Simulation summary

Within DFT (PBEsol), In6SbAs4P (Cm) is found to have a lattice constant a of 7.479 Å, a lattice constant b of 12.95 Å, a lattice constant c of 7.108 Å, a density of 5.505 g/cm³, a mean distance to the nearest neighbour of 2.614 Å and a β of the conventional cell of 90.00 °.